crystal  functional  remark  thermochemical reaction threshold ΔE(0 K) [eV]
the gas-phase dissociative ionization e⁻ + AlH(CF3) → AlH + CF3⁺ + 2 e⁻  r2SCAN-D4//ωB97X-D3(BJ)  not checked against measurements  11.12